CaVO3 [P4mm] / r²SCAN+U+rVV10 / theoretical bandgap energy 0.6 eV
Y2Sc5Cl10 [Cm] / r2SCAN / cell volume per atom 26 Å³ per atom
Pr2Fe2O3Se2 [I4/mmm], double counting: following, kelvin: 600 / PBEsol+DMFT at 600 K, paramagnetic (remark: 4f levels left out; 4f moments left out) / Eg (DMFT, paramagnetic) 2.1 eV / largest long-lived local moment along one axis in paramagnetic DMFT 3.8 μB / largest DMFT instantaneous on-site magnetic moment (z component) 3.82 μB
Ca2NbN3 [Cmc2_1] / PBE / net spin moment 0.0 μB/atom
NaPt2Si2 [P4/nmm], spin polarization neglected / PBE / crystallographic density Dx 8.93 g cm⁻³ / cohesive energy Ec 4.87 eV atom⁻¹ / DOS at EF 0.45 per eV per atom
K2Zr(BO3)2 [R-3m] / r2SCAN / E_f -2.8 eV atom⁻¹
alpha-Bi2O3 [P2_1/c] / PBE / crystallographic density Dx 8.93 g cm⁻³ / ΔE vs. competing phases -46 meV/atom / cohesive energy Ec 4.08 eV atom⁻¹; vs observed: density = 9.371 g/cm³ (α (bismite), 298 K, X-ray density), cohesive energy = 1735.6 kJ/mol (298 K, standard enthalpy of atomisation)
MoPdP8 [P-31c] / r2SCAN / cell volume per atom 15 Å³ per atom
Zr3Cu4Ge4 [Immm] / r2SCAN / net spin moment 0.0 μB/atom
CoCr3O6 [R-3] / r²SCAN+U / net spin moment 0.0 μB/atom
Ir3Al4Si3 [Im-3m] / PBE / cell volume per atom 16 Å³ per atom
BeGaReO6 [P2_12_12] / r²SCAN+rVV10 / bulk modulus 41 GPa
Li4CdN2 [Immm] / r2SCAN / net spin moment 0.0 μB/atom
RbGd2CuSe4 [Cmcm] / PBE / crystallographic density Dx 5.90 g cm⁻³ / ΔE vs. competing phases -28 meV/atom / cohesive energy Ec 4.30 eV atom⁻¹
SrCdSn [P6_3mc] / PBE / E_f -0.5 eV atom⁻¹
SrBeSiO4 [I-4] / r2SCAN / crystallographic density Dx 3.57 g cm⁻³ / ΔE vs. competing phases 3 meV/atom / cohesive energy Ec 6.27 eV atom⁻¹